When Gd4C2H2Se (R3m, #160) is calculated with DFT (r2SCAN) (remark: the magnetic order is undecided), the magnetization M is 1.56 Bohr magnetons per atom.
When HfMnN2 (I41/amd, #141) is calculated with r²SCAN+rVV10, the magnetization M is 1.11 Bohr magnetons per atom.